Computed values

According to r²SCAN+rVV10, a (100) slab of Al3 Ba1 Li1 N4 (space group I4_1/a, #88) has an ionization potential of 2.53 eV. According to r²SCAN+rVV10, a (101) slab of Na3 Se4 Ta1 (space group P-42_1c, #114) has an ionization potential of 4.73 eV. According to r²SCAN+rVV10, a (0001) slab of Ga1 Si1 Te1 (space group R-3m, #166) has an ionization potential of 5.30 eV. According to r²SCAN, the (01-11) surface of BaAl2C2 (space group P-3m1) has an ionization potential of 2.00 eV. At the r²SCAN+U+rVV10 level, a (010) slab of Cu1 O4 Re1 (space group Cmcm, #63) shows an ionization potential of 6.18 eV. At the r²SCAN level, a (110) slab of Hf2 Mg1 O5 (space group Cmcm, #63) shows an ionization potential of 6.79 eV. According to r²SCAN+U+rVV10, a (001) slab of Mo1 O6 W1 (space group P-1, #2) has an ionization potential of 8.03 eV. At the r²SCAN level, the (110) surface of CaHfW2N6 (space group C2/c) shows an ionization potential of 6.14 eV. According to r²SCAN+rVV10, a (210) slab of Sr1 Te2 Zn1 (space group Pnma, #62) has an ionization potential of 5.11 eV. According to r²SCAN, the (121) surface of AcGaO3 (space group Imma) has an ionization potential of 6.20 eV. According to r²SCAN, a (100) slab of Ge1 S4 Se1 Zr2 (space group P2_1/m, #11) has an ionization potential of 5.58 eV. According to r²SCAN+rVV10, a (111) slab of Hf1 Mg1 Na2 Te4 (space group P2/m, #10) has an ionization potential of 5.05 eV. At the r²SCAN level, a (100) slab of Ge1 O5 Sc2 (space group C2/c, #15) shows an ionization potential of 6.79 eV. According to r²SCAN+rVV10, a (010) slab of B1 F8 Sb1 (space group Cmcm, #63) has an ionization potential of 10.90 eV. At the r²SCAN level, a (001) slab of Al1 Ga1 Mg1 O4 (space group Imma, #74) shows an ionization potential of 8.38 eV. According to r²SCAN+rVV10, a (012) slab of Ba2 Bi2 F1 In1 (space group P2_12_12_1, #19) has an ionization potential of 3.77 eV. At the r²SCAN+rVV10 level, the (110) surface of CdIn2GeP4 (space group Pmn21) shows an ionization potential of 5.40 eV. According to r²SCAN+rVV10, a (0001) slab of tellurantimony (Sb2Te3) has an ionization potential of 4.91 eV. At the r²SCAN level, the (100) surface of MgWO4 (space group P-1) shows an ionization potential of 7.80 eV. At the r²SCAN level, the (100) surface of CdZnInAlAs2S2 (space group P21) shows an ionization potential of 5.54 eV. At the r²SCAN level, the (001) surface of BaSiS3 (space group Pnma) shows an ionization potential of 5.37 eV. According to r²SCAN, a (010) slab of Cu2 K4 S1 Te2 (space group P-1, #2) has an ionization potential of 2.61 eV. According to r²SCAN, a (111) slab of Na1 O8 Sb3 (space group P2_1/c, #14) has an ionization potential of 6.72 eV. At the r²SCAN level, the (01-12) surface of TlBa6Lu2Ta3O18 (space group P-3) shows an ionization potential of 4.27 eV.